{"formula": "PtNb2Se6", "sg": "C2/m", "xc": "rev-vdW-DF2", "atomic volume [Å³/atom]": 22.0}